r2SCAN+rVV10 run on EuPo (Fm-3m) finished: formation enthalpy = -1.68 eV/atom
r2SCAN run on Sc2ZrZnN (P4/mmm) finished: formation enthalpy = -1.05 eV/atom
r2SCAN+U+rVV10 run on Rb2TlTiCl6 (Pmmn) finished: formation enthalpy = -1.90 eV/atom
r2SCAN run on Ho3InN (Pm-3m) finished: formation enthalpy = -1.21 eV/atom